Calculated properties

1. Rb2NiP2 in Cmcm: r2SCAN+rVV10 mean atomic volume 26.2 A^3/atom
2. HfCoRhAl in F-43m: DFT-r2SCAN absorption cross section per unit volume of a small sphere in water from 400 to 700 nm 11 μm²/μm³, absorption cross section per unit volume of a small sphere in water from 700 to 1350 nm 6.1 μm²/μm³
3. KTlH2Cl4 in I422: r2SCAN shifted to the HSE06 gap real part of the refractive index at 589 nm with the electric field perpendicular to c 1.85, RI at 589 nm (along c) 1.75
4. PdPtCuZn in F-43m: DFT-r2SCAN number of electrons in occupied 3d states per Zn atom 10, centroid of the occupied Zn 3d PDOS (E_F = 0) -7.23 eV